## CoCu7 (space group P21/m), (010) surface, 5.0 Å film
HSEsol results
remark: doubtful
near-EF spin polarization: 4.89 %

## (100) CaRh₂Ge₂ surface (space group I4/mmm, No. 139), 6.2 Å film
DFT (LDA) results
remark: doubtful: it includes the strain energy of another functional's geometry
surface formation energy: 1.71 J m⁻²

## In₃GaP₂As₂ (space group R3m, No. 160), Si_P defect (site 4 of 4), 1 in 12
r2SCAN+D3(BJ) results
calculated HOMO-LUMO energy gap ΔEHL: 0.000 eV

## La₃IrIn₃Sn₂ (space group P31m, No. 157)
DFT-PBEsol results
electronic DOS in a window of about ±0.4 eV centered on the Fermi energy: 0.411 states/eV per atom